First-principles data

* gas-phase dissociation AsCl2(OEt) → AsCl2 + OEt: CCSD(T)//ωB97X-D3(BJ) (remark: not checked against measurements; a structure keeps a stray imaginary mode) BDE(0 K) 3.29 eV